clean Si(001)-(2×1) surface, band of the bend of SiH bonded to Ge and two Si (2 modes per cell) at the reacting site after the step SiH3CH3(g) → SiH2CH3* + H* (at the two atoms of one dimer (bare Si and bare Ge)), simulation cell of 2.4 nm²
functional: rev-vdW-DF2
remark: the product may have lower forms
harmonic vibrational frequency (intensity-weighted average): 591 cm-1

a-SiO2 with 4.1 surface OH sites per nm², band of the O-H stretch of hydrogen-bonded OH bonded to Si (the 3rd highest in wavenumber of 3 such; one mode per cell) at the reacting site before the step O-H* + SiMe3Cl → O-SiMe3* + HCl, simulation cell of 1.5 nm²
functional: PBEsol
remark: such values missed their lab check in r2SCAN+rVV10; one small patch, and a learned potential made the glass
harmonic vibrational wavenumber ν̃: 3268 cm-1